DFT results

Within DFT-r2SCAN, CaSi(BO3)2 (space group R-3) is found to have a mean energy of the longitudinal polar phonons of 85 meV.